{"compound": "Fe₃Na₄O₈", "space_group": "R3̄m, rhombohedral", "method": "r²SCAN+U", "remark": "the magnetic order is undecided", "net magnetic moment [μB/atom]": 0.8}